Task: estimate the rev-vdW-DF2 result for CH3CH(CH3)O* on Mo(110).
Answer: closest O(ads)–Mo(surf) contact 2.14 angstrom, d_max(C-C) within the adsorbate 1.52 angstrom and C–O bond length in the adsorbate 1.48 angstrom